First-principles data

| compound | system | functional | remark | result |
|---|---|---|---|---|
| gaseous Cu(allyl)⁻ | doublet, rearranged, anion of: (allyl)copper | ωB97X-D3(BJ) | - | Hirshfeld charge on the Cu atom -0.38 e; Hirshfeld spin population on the Cu atom 0.86 |
| the gas-phase dissociative ionization e⁻ + Si(OH)3(OMe) → Si(OH)3⁺ + OCH3 + 2 e⁻ | - | PBE0-D3(BJ)//ωB97X-D3(BJ) | not checked against measurements | thermochemical threshold energy at 0 K 11.81 eV |
| In in place of one Nb atom 0.7 Å below the Si-terminated NbSi2(10-12) surface | In relaxes off the site | BEEF-vdW on rescaled rev-vdW-DF2 geometries | the same calculation in rev-vdW-DF2 missed its lab check on pure metals | substitution energy (In taken from gaseous InH3 minus 3/2 H2, Nb returned to solid Nb) -0.62 eV; segregation energy (from the like site 4.1 Å deep, negative if this site is favored) -2.99 eV |
| Mo(110), with half a layer of O in threefold hollows (2×1) | Si atom (in C6H15O3Si; bonded to 3 O, and to O of the surface) of reacted Si(OEt)4 (split into C6H15O3Si (on Mo and O) and C2H5O (on Mo)), coverage 0.89 per nm² | PBEsol ΔSCF on r2SCAN+rVV10 geometries | not checked against measurements; other products may be lower | core-level Si 2p3/2 binding-energy shift (relative to Si bonded to 4 O in gaseous Si(OEt)4, after adding the adsorbate-free surface's work function) 0.17 eV |
| amorphous In-Zn oxide (In:Zn = 1:5) | Zn atom (bonded to 4 O; 2.20 Å from the defect) at an O vacancy holding one H (charge +1; as H on metal; the missing O was bonded to 1 In and 4 Zn; nearest metals Zn at 1.8 Å, Zn at 2.2 Å, In at 2.2 Å, Zn at 2.6 Å and Zn at 2.7 Å) | LAK on r2SCAN geometries | such values missed their lab check; a learned potential made the glass | quadrupole coupling C_Q of ⁶⁷Zn 19.2 MHz |
| Si dangling bond back-bonded to two Si and one O near the HfO₂/Si(001) interface | 0.4 Å into the Si from interface 1, the upper (001) face of Si against HfO2, total charge 0, reaction: Si• + H2O → Si-OH + H | LC-ωPBE + transition-state theory with a kT/h prefactor | one path at one site in one model; the released atom ends up bonded, not free; an end point may not be fully relaxed; more than one step, with one saddle converged; not checked against measurements | log10 of the zero-point-corrected reverse rate per second (at 125 °C) 3.7; log10 of the zero-point-corrected reverse rate per second (at 400 °C) 7.7 |
| a-InGaZnO₄ (cooling rate 270 K/ps) | Ga atom (bonded to 4 O; 3.20 Å from the defect) at interstitial H (charge -1; as H on metal; nearest metals Ga at 1.6 Å, Zn at 3.0 Å, In at 3.0 Å, Zn at 3.1 Å and Ga at 3.2 Å) | DFT (r2SCAN) | such values missed their lab check; a learned potential made the glass; usually not the lowest form at this charge; includes a lasting rearrangement of the glass | quadrupole coupling C_Q of ⁷¹Ga -19.8 MHz; field-gradient asymmetry η 0.56 |
| SiH2(NMe2)2 adsorbed on bare cubic TaN(100), distorted | coverage 0.65 per nm², intact | rev-vdW-DF2 | the thin slab distorts; the surface is metastable, as it has a lower form | shortest bond from adsorbate Si to surface N 1.75 Å |
| reaction Al(N(CH3)2)2(iPr-amd)* → Al(N(CH3)2)(iPr-amd)* + N(CH3)2* on Al-terminated θ-CuAl2(001) | iPr-amd: N,N'-diisopropylacetamidinate | r2SCAN+rVV10//rev-vdW-DF2 | the same calculation in rev-vdW-DF2 missed its lab check | activation barrier from the adsorbed reactant 0.92 eV; energy of the transition state relative to the gas-phase reactant -1.51 eV |
| the reaction PH2* → PH* + H* on Ni/Si-terminated NiSi(010) (axes b < a < c) | - | rev-vdW-DF2 | not checked against measurements | reaction energy (each species adsorbed separately) -0.59 eV |
| substitutional Ru on one Si site 3.1 Å below the Si-terminated PtSi(011) surface | axes b < a < c | RPBE on rescaled rev-vdW-DF2 geometries | the same calculation in rev-vdW-DF2 missed its lab check on pure metals | substitution energy (Ru taken from solid Ru, Si returned to solid Si) 2.23 eV; segregation energy (from the like site 5.1 Å deep, negative if this site is favored) -0.10 eV |
| the aqueous cleavage of the Si-O bond of Si(OSiH3)2(OH)-OSiH3 (a cluster model of SiO2) by acid hydrolysis with H3O⁺ | 3 further explicit waters, etchant at 1 mol/L, associative path | PBE0-D3(BJ)/SMD//B3LYP-D4 | this method missed its lab check; probably too high, as the hydronium must stay beside the bond | Gibbs energy barrier at 25 °C (largest rise from the reactants or any minimum reached first) 90.5 kJ/mol; log10 of the Eyring rate per bond in s⁻¹ (25 °C, 1 mol/L of etchant) -3.1 |